r2SCAN on HSE06 geometries gives S on O's site next to Sr on Hf's site in monoclinic HfO2 (space group P21/c) (charge +1, spin 1/2, on the O site with 3 Hf at a mean 2.08 Å, about C1 symmetry, nucleus: O with 1 S at 1.66 Å, 2 Hf at 2.19 to 2.25 Å and 1 Sr at 2.46 Å, 1.66 Å from the atom with the most spin) (remark: this charge is never the stable one) a ¹⁷O quadrupole coupling constant of -7.94 MHz and a net unpaired spin inside the atomic Voronoi polyhedron of 0.138 electrons.